DFT results

Crystal  Symmetry  Functional  Remark  Mixing energy relative to Hf3ZrO8 and Hf3SnO8 in the I-42m structure [meV/atom]
SnZrHf6O16  Amm2  r²SCAN  doubtful: the reference from which the result counts may be unsound  3.364